formula & space group & case & functional & remark & result \\
\hline
orthorhombic MgBe$_4$S$_2$Se$_3$ & Imm2 & - & r²SCAN & - & lowest ω$_{opt}$(Γ) (< 0 if imaginary) 65.81 cm⁻¹; orientationally averaged electronic relative permittivity ε$_r$,∞ 5.106; static refractive index n(0) averaged over directions 2.260 \\
HfMg5 & Cmmm & - & r²SCAN & - & lowest ω$_{opt}$(Γ) (< 0 if imaginary) 150.0 cm⁻¹ \\
Mo3S5Te & P31m & on the lattice of Hf3S5Te & rVV10 & doubtful: a control may not isolate what it is meant to, or may not be quite as described & lowest ω$_{opt}$(Γ) (< 0 if imaginary) -195.9 cm⁻¹ \\
RbLiCu2Br4 & I222 & - & HSEsol & - & lowest ω$_{opt}$(Γ) (< 0 if imaginary) 26.25 cm⁻¹ \\
monoclinic InAlTe$_3$ & P2$_1$/m & [010]–[001] shear strain: +1.2% & r2SCAN+D3(BJ) & - & lowest ω$_{opt}$(Γ) (< 0 if imaginary) 20.19 cm⁻¹ \\
HfZrCo2As2 & P-4m2 & - & BEEF-vdW & - & lowest ω$_{opt}$(Γ) (< 0 if imaginary) 120.1 cm⁻¹ \\
Sc2HfIr2 & P-3m1 & - & PET-MAD-S 1.6 (machine-learned potential) & - & lowest ω$_{opt}$(Γ) (< 0 if imaginary) 117.2 cm⁻¹ \\
FeB-type HfSi & - & +0.5% (100) biaxial strain & MACE-MPA-0 (machine-learned potential) & - & lowest ω$_{opt}$(Γ) (< 0 if imaginary) 88.59 cm⁻¹ \\